amorphous ternary oxide containing gallium and zinc in a mole ratio of 5 to 1, Ga atom (bonded to 5 O at 1.89 to 2.01 Å), pristine structure from quench run 4
functional: r2SCAN
remark: such values missed their lab check; a learned potential made the glass
gallium-71 quadrupolar coupling C_Q: -16.7 MHz
η_Q: 0.57